Calculated properties

Compound, Space group, Case, Functional, Cell volume per atom [Å3/atom]
BeZnS2, P-4m2, -3% biaxial strain in the (001) plane, PBEsol, 16.0